Computed values

interstitial O at the Σ3 (112)[1-10] STGB in CsCl-structured NiAl, 2.49 solute atoms/nm² by LAK + Landauer transport (remark: the same calculation in r2SCAN missed its lab check on pure metals' clean boundaries) -> change in specific resistance relative to the clean grain boundary 0.277 fΩ m², specific resistance 0.583 fΩ m², mean electron reflection probability 37.8 %, specific Landauer conductance (per unit area) 0.6494 ×10¹⁵ S/m²
Cu impurity at the hcp Ru (11-22)[1-100] symmetric tilt GB, substituted for Ru, areal solute concentration 1.06 atoms/nm² by r2SCAN + Landauer transport (remark: this method missed its lab check on pure metals' clean boundaries; may not be converged) -> change in specific resistance relative to the clean grain boundary 0.060 fΩ m², specific resistance 0.452 fΩ m², mean electron reflection probability 43.2 %, specific Landauer conductance (per unit area) 0.9555 ×10¹⁵ S/m²
bcc Mo Σ3 (111)[1-10] symmetric tilt GB with Sn at the boundary, substituted for Mo, areal solute concentration 5.82 atoms/nm² by r2SCAN + Landauer transport (remark: this method missed its lab check on pure metals' clean boundaries; may not be converged) -> change in specific resistance relative to the clean grain boundary 1.14 fΩ m², specific resistance 1.93 fΩ m², mean electron reflection probability 70.0 %, specific Landauer conductance (per unit area) 0.3630 ×10¹⁵ S/m²
P substituting for Al at the Σ3 (112)[1-10] symmetric tilt grain boundary in L12 Al3Sc, 0.61 solute atoms/nm² by LAK + Landauer transport (remark: the same calculation in r2SCAN missed its lab check on pure metals' clean boundaries; may not be converged) -> change in specific resistance relative to the clean grain boundary 0.020 fΩ m², specific resistance 1.80 fΩ m², mean electron reflection probability 50.2 %, specific Landauer conductance (per unit area) 0.2793 ×10¹⁵ S/m²
cobalt impurity at a Σ13 (431)/[-111] symmetric tilt grain boundary in face-centered cubic copper, substituted for Cu, areal solute concentration 3.07 atoms/nm² by r2SCAN + Landauer transport (remark: this method missed its lab check on pure metals' clean boundaries; the functionals differ widely on the added resistance; what a magnetic solute adds depends strongly on the functional; may not be converged) -> change in specific resistance relative to the clean grain boundary 0.062 fΩ m², specific resistance 0.203 fΩ m², mean electron reflection probability 19.0 %, specific Landauer conductance (per unit area) 0.9364 ×10¹⁵ S/m²
Cl at the asymmetric 31° grain boundary (-5 -3 4)/(-3 2 1) in θ-CuAl2, lowest configuration found in the search, areal density 3.63 solute atoms/nm² by r2SCAN + Landauer transport (remark: this method missed its lab check on pure metals' clean boundaries; the solute changed the boundary's structure) -> change in specific resistance relative to the clean grain boundary 0.631 fΩ m², specific resistance 1.63 fΩ m², average probability that an electron coming from the (-5 -3 4) grain is reflected 61.3 %, average probability that an electron coming from the (-3 2 1) grain is reflected 60.1 %, specific Landauer conductance (per unit area) 0.3723 ×10¹⁵ S/m²
Co substituting for Ru at the Σ3 (112)[1-10] symmetric tilt grain boundary in CsCl-type RuAl, 1.15 solute atoms per nm² by LDA + Landauer transport (remark: the same calculation in r2SCAN missed its lab check on pure metals' clean boundaries; the functionals differ widely on the added resistance; what a magnetic solute adds depends strongly on the functional; the functionals differ on the solute's moment; may not be converged) -> change in specific resistance relative to the clean grain boundary 0.052 fΩ m², specific resistance 0.670 fΩ m², mean electron reflection probability 47.8 %, specific Landauer conductance (per unit area) 0.7129 ×10¹⁵ S/m²
Mo at the Σ5 (210)[001] symmetric tilt grain boundary in fcc Ir, substituting for Ir, 3.03 solute atoms per nm² by r2SCAN + Landauer transport (remark: this method missed its lab check on pure metals' clean boundaries; may not be converged) -> change in specific resistance relative to the clean grain boundary 0.198 fΩ m², specific resistance 0.654 fΩ m², mean electron reflection probability 57.2 %, specific Landauer conductance (per unit area) 0.8752 ×10¹⁵ S/m²
Sn substituting for Si at the Σ11 (113)[1-10] symmetric tilt grain boundary in fluorite CoSi2, 2.13 solute atoms/nm² by LAK + Landauer transport (remark: the same calculation in r2SCAN missed its lab check on pure metals' clean boundaries; may not be converged) -> change in specific resistance relative to the clean grain boundary 0.040 fΩ m², specific resistance 2.10 fΩ m², mean electron reflection probability 62.6 %, specific Landauer conductance (per unit area) 0.2976 ×10¹⁵ S/m²
Cl at the Σ3 (112)[1-10] symmetric tilt grain boundary in fcc Rh, substituting for Rh, 5.65 solute atoms per nm² by LAK + Landauer transport (remark: the same calculation in r2SCAN missed its lab check on pure metals' clean boundaries; may not be converged) -> change in specific resistance relative to the clean grain boundary 0.28 fΩ m², specific resistance 0.627 fΩ m², mean electron reflection probability 59.4 %, specific Landauer conductance (per unit area) 0.9474 ×10¹⁵ S/m²
interstitial N at the (131) twin boundary in C54 TiSi2, 2.74 solute atoms per nm², with a the shortest axis and c the longest by PBEsol + Landauer transport (remark: the same calculation in r2SCAN missed its lab check on pure metals' clean boundaries; may not be converged) -> change in specific resistance relative to the clean grain boundary 0.14 fΩ m², specific resistance 2.06 fΩ m², mean electron reflection probability 56.2 %, specific Landauer conductance (per unit area) 0.2726 ×10¹⁵ S/m²